DFT results

formula, space group, method, remark, result
Ga5PtCo4, No. 123, r2SCAN with spin–orbit coupling, -, magnetocrystalline anisotropy constant -0.16 MJ/m³; magnetocrystalline energy -0.030 meV per magnetic atom
Co6LiP4, No. 187, r2SCAN with spin–orbit coupling, -, magnetocrystalline anisotropy constant 0.050 MJ/m³; magnetocrystalline energy 0.013 meV per magnetic atom
CoFe5, No. 123, r2SCAN with spin–orbit coupling, -, magnetocrystalline anisotropy constant -0.19 MJ/m³; magnetocrystalline energy -0.014 meV per magnetic atom
Co7V3, No. 12, r2SCAN with spin–orbit coupling, -, magnetocrystalline anisotropy constant 0.014 MJ/m³; magnetocrystalline energy 0.0010 meV per magnetic atom
MnAs3, No. 62, r2SCAN with spin–orbit coupling, -, magnetocrystalline anisotropy constant 0.40 MJ/m³; magnetocrystalline energy 0.21 meV per magnetic atom; magnetocrystalline anisotropy field μ₀H_A 2.0 T; magnetic hardness parameter 1.41; upper limit of the energy product 51 kJ/m³
RhMn4Hf5, No. 123, r2SCAN with spin–orbit coupling, -, magnetocrystalline anisotropy constant -1.43 MJ/m³; magnetocrystalline energy -0.74 meV per magnetic atom
IrPtZnO6, No. 163, r2SCAN with spin–orbit coupling, -, magnetocrystalline anisotropy constant 2.90 MJ/m³; magnetocrystalline energy 1.8 meV per magnetic atom
CrPd14As, Amm2, r2SCAN with spin–orbit coupling, -, magnetocrystalline anisotropy constant 0.30 MJ/m³; magnetocrystalline energy 0.45 meV per magnetic atom
CrPd3Au4, Immm, r2SCAN with spin–orbit coupling, -, magnetocrystalline anisotropy constant 0.30 MJ/m³; magnetocrystalline energy 0.24 meV per magnetic atom
RbSrVCl6, P312, r2SCAN with spin–orbit coupling, -, magnetocrystalline anisotropy constant -0.094 MJ/m³; magnetocrystalline energy -0.17 meV per magnetic atom
Co6NiRh, P-6m2, r2SCAN with spin–orbit coupling, -, magnetocrystalline anisotropy constant 0.55 MJ/m³; magnetocrystalline energy 0.043 meV per magnetic atom; magnetocrystalline anisotropy field μ₀H_A 0.84 T; magnetic hardness parameter 0.51; upper limit of the energy product 533 kJ/m³
Co5FeTi4, No. 123, r2SCAN with spin–orbit coupling, -, magnetocrystalline anisotropy constant -0.43 MJ/m³; magnetocrystalline energy -0.057 meV per magnetic atom
IrCoTa, No. 12, r2SCAN with spin–orbit coupling, -, magnetocrystalline anisotropy constant 0.82 MJ/m³; magnetocrystalline energy 0.22 meV per magnetic atom; magnetocrystalline anisotropy field μ₀H_A 5.6 T; magnetic hardness parameter 2.75; upper limit of the energy product 27 kJ/m³
WZnF6, No. 148, r2SCAN with spin–orbit coupling, "may be wrong, to judge by measurements", magnetocrystalline anisotropy constant -46.5 MJ/m³; magnetocrystalline energy -31 meV per magnetic atom
ZnNi7Fe4, No. 2, r2SCAN with spin–orbit coupling, -, magnetocrystalline anisotropy constant 0.20 MJ/m³; magnetocrystalline energy 0.015 meV per magnetic atom; magnetocrystalline anisotropy field μ₀H_A 0.36 T; magnetic hardness parameter 0.36; upper limit of the energy product 298 kJ/m³
CrAlSc2S6, No. 146, r2SCAN with spin–orbit coupling, -, magnetocrystalline anisotropy constant -0.0023 MJ/m³; magnetocrystalline energy -0.0027 meV per magnetic atom
VGaMgO4, No. 91, r2SCAN with spin–orbit coupling, -, magnetocrystalline anisotropy constant -0.24 MJ/m³; magnetocrystalline energy -0.11 meV per magnetic atom
MnFe2Sb, No. 225, r2SCAN with spin–orbit coupling, -, magnetocrystalline anisotropy constant 1.10 MJ/m³; magnetocrystalline energy 0.13 meV per magnetic atom
TiV2, P63/mmc, r2SCAN with spin–orbit coupling, -, magnetocrystalline anisotropy constant -0.022 MJ/m³; magnetocrystalline energy -0.012 meV per magnetic atom
Ru2Li6O7, No. 2, r2SCAN with spin–orbit coupling, -, magnetocrystalline anisotropy constant 1.88 MJ/m³; magnetocrystalline energy 0.82 meV per magnetic atom; magnetocrystalline anisotropy field μ₀H_A 14 T; magnetic hardness parameter 4.59; upper limit of the energy product 22 kJ/m³
MnLi2Br6, No. 162, r2SCAN with spin–orbit coupling, -, magnetocrystalline anisotropy constant -0.26 MJ/m³; magnetocrystalline energy -0.37 meV per magnetic atom
Sr4Sb2N, No. 139, r2SCAN with spin–orbit coupling, -, magnetocrystalline anisotropy constant 0.13 MJ/m³; magnetocrystalline energy 0.17 meV per magnetic atom
MnGe2, No. 140, r2SCAN with spin–orbit coupling, -, magnetocrystalline anisotropy constant 0.36 MJ/m³; magnetocrystalline energy 0.10 meV per magnetic atom
Zr2FeSi, Amm2, r2SCAN with spin–orbit coupling, -, magnetocrystalline anisotropy constant 0.21 MJ/m³; magnetocrystalline energy 0.092 meV per magnetic atom
InAu2Ti2, No. 127, r2SCAN with spin–orbit coupling, -, magnetocrystalline anisotropy constant 0.71 MJ/m³; magnetocrystalline energy 0.20 meV per magnetic atom
NbMnTe4, No. 10, r2SCAN with spin–orbit coupling, -, magnetocrystalline anisotropy constant 0.95 MJ/m³; magnetocrystalline energy 0.49 meV per magnetic atom; magnetocrystalline anisotropy field μ₀H_A 8.2 T; magnetic hardness parameter 3.74; upper limit of the energy product 17 kJ/m³
CrMn2S6, No. 12, r2SCAN with spin–orbit coupling, -, magnetocrystalline anisotropy constant 0.014 MJ/m³; magnetocrystalline energy 0.0046 meV per magnetic atom
Mn3Ni2Si, Fd-3m, r2SCAN with spin–orbit coupling, -, magnetocrystalline anisotropy constant -0.048 MJ/m³; magnetocrystalline energy -0.0077 meV per magnetic atom
FeMn3La2Si4, No. 115, r2SCAN with spin–orbit coupling, -, magnetocrystalline anisotropy constant 0.48 MJ/m³; magnetocrystalline energy 0.13 meV per magnetic atom
VAlLiF6, No. 163, r2SCAN with spin–orbit coupling, -, magnetocrystalline anisotropy constant 0.032 MJ/m³; magnetocrystalline energy 0.019 meV per magnetic atom
Tc2VO8, No. 12, r2SCAN with spin–orbit coupling, -, magnetocrystalline anisotropy constant 0.27 MJ/m³; magnetocrystalline energy 0.27 meV per magnetic atom
GaFe3Zr3Ge2, No. 189, r2SCAN with spin–orbit coupling, -, magnetocrystalline anisotropy constant 0.48 MJ/m³; magnetocrystalline energy 0.15 meV per magnetic atom